First-principles data

formula & symmetry & system & theory & remark & surface energy [J/m2] & measured \\
\hline
Mg6AuGa & I4/mmm & (100) surface, 9.8 Å film & PBEsol & - & 0.69 & - \\
MoCrC (112̄0) surface & P3m1 & 4.4 Å film & PET-OMat-S (machine-learned potential) & - & 3.11 & - \\
4H-metallic silver (101̄1) surface & P6₃/mmc & 11.4 Å film & PBEsol & - & 1.10 & Ag (Fm-3m): mean surface energy = 1.14 J/m² \\
La4In3 & R-3 & (11-20) surface, 14.6 Å film & HSE06 & doubtful: it includes the strain energy of another functional's geometry & 0.75 & - \\
CsK2Cl3 & Immm & (010) surface, 9.8 Å film & PBEsol & - & 0.10 & - \\
Mg3Au4Zn & P4/mmm & (110) surface, 6.9 Å film & vdW-DF2 & doubtful: it includes the strain energy of another functional's geometry & 0.45 & - \\
orthorhombic ytterbium(III) fluoride (010) surface & - & 16.9 Å film & SCAN+rVV10 & - & 0.81 & - \\
tetragonal YOCl & P4/nmm & (100) surface, 7.7 Å film & MACE-MPA-0 (machine-learned potential) & - & 0.67 & - \\
Sc₃Rh₂In₃ (101̄0) surface & P6̄2m & 19.2 Å film & PBEsol & - & 1.62 & - \\
Zr2Ti3Ni2 & C2/m & (110) surface, 14.3 Å film & PBEsol & - & 2.30 & - \\
Mg₃LaY₂Ir₃ (010) surface & Amm2 & 18.8 Å film & r²SCAN & - & 1.31 & - \\
Ti₂MoAu (110) surface & P4/mmm & 4.5 Å film & mBEEF & doubtful: it includes the strain energy of another functional's geometry & 1.89 & - \\